Computed values

ordered Mg0.375Cd0.625Te (space group #6) / PW91 (remark: doubtful: it includes the strain energy of another functional's geometry) / energy relative to the Amm2 ordering with 54% unlike pairs -0.248 meV/atom